transition state for conversion of Nb(CH3)3Cl2 and CH3OH into Nb(CH3O)(CH3)3Cl and HCl by homogeneous vapor-phase protonolysis, S = 0 pathway by ωB97X-D3(BJ) => magnitude of the imaginary wavenumber 705 cm-1, q_Hirshfeld (first reactant fragment) -0.06 e
the transition state of the gas-phase abstraction AlH(CH3)2 + CF3 → AlH(CH2)(CH3) + CHF3, doublet path by ωB97X-D3(BJ) => magnitude of the imaginary wavenumber 1586 cm-1, q_Hirshfeld (first reactant fragment) -0.04 e, net spin population on the first reactant fragment 0.48
transition state of the gas-phase reaction Mo(MeCp)(CO)(NO) + Si(CH3)(OSiH3)3 → Mo(Si(OSiH3)3)(MeCp)(CH3)(CO)(NO), singlet path; second reactant: a molecular model of a methyl; surface modeled: a low-k organosilicate by ωB97X-D3(BJ) => magnitude of the imaginary wavenumber 185 cm-1, q_Hirshfeld (first reactant fragment) 0.11 e
the first transition state in the aqueous cleavage of the Hf-O bond of Hf(OH)3-OSi(OH)3 (a cluster model of a silicate of Hf) by HCl, 3 further explicit waters, etchant at 1 mol/L, its parts already together, a path on which the metal first binds the new group; at this point: Hf-Cl forms by B3LYP-D4/C-PCM => magnitude of the imaginary wavenumber 95 cm-1
transition state of the gas-phase oxidative addition Ru(tmm)(CO)2 + H2S → RuH(tmm)(SH)(CO)2, triplet path; tmm: trimethylenemethane by ωB97X-D3(BJ) => magnitude of the imaginary wavenumber 617 cm-1, q_Hirshfeld (first reactant fragment) 0.02 e, net spin population on the first reactant fragment 1.57
TS for gas-phase activation of PH3 by PtCl2(CO)2 via oxidative addition to form PtH(PH2)Cl2(CO)2, S = 0 pathway by ωB97X-D3(BJ) => magnitude of the imaginary wavenumber 257 cm-1, q_Hirshfeld (first reactant fragment) -0.06 e
transition state of the gas-phase ligand exchange SiH2Br2 + SiH4 → SiH3Br + SiH3Br, S = 0 pathway by ωB97X-D3(BJ) => magnitude of the imaginary wavenumber 216 cm-1, additional inter-reactant Si–Si bond distance 2.85 angstrom, Mayer BO of the additional intermolecular Si-Si bond between the reactants 0.23, q_Hirshfeld (first reactant fragment) -0.13 e
transition structure for formation of MoHBr3 and SiHBrCl2 via gas-phase ligand exchange of MoBr4 with SiH2Cl2, via the spin-triplet route by ωB97X-D3(BJ) => magnitude of the imaginary wavenumber 90 cm-1, bond length d_Mo–Si of the additional bond between the two reacting species 3.07 angstrom, Mo–Si Mayer BO (additional inter-reactant bond) 0.19, q_Hirshfeld (first reactant fragment) 0.10 e, net spin population on the first reactant fragment 1.97
TS of the protolysis PtCl2(CO)2(g) + CH3C(O)OH(g) → Pt(CH3C(O)O)Cl(CO)2(g) + HCl(g), 2-step reaction in the singlet state, step 2 by ωB97X-D3(BJ) => magnitude of the imaginary wavenumber 534 cm-1, q_Hirshfeld (first reactant fragment) 0.02 e
the transition state of the gas-phase protolysis Ru(Me-amd)2(CO)2 + (CH3)2NNH2 → Ru(CH3N(CH3)NH)(Me-amd)(CO)2 + HMe-amd, singlet path; HMe-amd: N,N'-dimethylacetamidine, Me-amd: N,N'-dimethylacetamidinate by ωB97X-D3(BJ) => magnitude of the imaginary wavenumber 1014 cm-1, q_Hirshfeld (first reactant fragment) 0.01 e
transition state of the gas-phase abstraction Rh(EtCp)(cod) + H → Rh(cyclo[C(CHCH3)CHCHCHCH])(cod) + H2, doublet path; cod: 1,5-cyclooctadiene by ωB97X-D3(BJ) => magnitude of the imaginary wavenumber 1367 cm-1, q_Hirshfeld (first reactant fragment) 0.04 e, net spin population on the first reactant fragment 0.50
transition state of the gas-phase ligand exchange NiH(tmeda)Cl + BH3 → NiH2(tmeda) + BH2Cl, triplet path, step 1 of 2; tmeda: tetramethylethylenediamine by ωB97X-D3(BJ) => magnitude of the imaginary wavenumber 144 cm-1, q_Hirshfeld (first reactant fragment) 0.01 e, net spin population on the first reactant fragment 1.98